According to DFT (r2SCAN), a nitrogen interstitial in monoclinic HfO$_{2}$ (charge -1, at a 3-fold site of O, C1 symmetry, atom: the defect's N, with 1 O and 3 Hf as neighbours) (remark: the structure may be metastable in r2SCAN) has a single-atom spring constant k$_{max}$ along the stiffest direction with all other atoms clamped of 24.9 eV/Å², an on-site force constant along the intermediate principal axis (all other atoms fixed) of 22.5 eV/Å² and a self-force constant along the softest principal axis with the rest of the lattice frozen of 13.2 eV/Å². At the DFT (r2SCAN) level, a hydrogen–carbon defect pair (H$_\text{i}$–C$_\text{Si}$) in Si (charge 0, C3v symmetry, atom: the defect's C, with 1 H and 3 Si as neighbours) shows a single-atom spring constant k$_{max}$ along the stiffest direction with all other atoms clamped of 30.7 eV/Å², an on-site force constant along the intermediate principal axis (all other atoms fixed) of 16.8 eV/Å² and a self-force constant along the softest principal axis with the rest of the lattice frozen of 16.5 eV/Å². At the DFT (r2SCAN) level, a gallium–carbon defect pair (Ga$_\text{Si}$–C$_\text{Si}$) in quartz (SiO$_{2}$) in #154 (charge 0, C1 symmetry, atom: the defect's C, with 3 O as neighbours) shows a single-atom spring constant k$_{max}$ along the stiffest direction with all other atoms clamped of 85.0 eV/Å², an on-site force constant along the intermediate principal axis (all other atoms fixed) of 62.0 eV/Å² and a self-force constant along the softest principal axis with the rest of the lattice frozen of 19.9 eV/Å².